Computed values

A Ga atom (bonded to 4 O; 3.39 Å from the defect) at an O vacancy (charge 0; the missing O was bonded to 1 In, 1 Ga and 1 Zn; nearest metals Ga at 1.5 Å, In at 1.9 Å, Zn at 2.2 Å, Ga at 3.3 Å and Ga at 3.4 Å) in reduced-density amorphous InGaZnO4 (ρ = 4.75 g cm⁻³) was studied in HSE06 on r²SCAN geometries (remark: such values missed their lab check; a learned potential made the glass), where its gallium-71 quadrupolar coupling C_Q equals 33.7 MHz.